DFT results

Within PET-OMAD-S (machine-learned potential), TeSe in P4/mmm is found to have an alloy formation energy referenced to the Cmmm phases of tellurium and selenium of -14.13 meV per atom.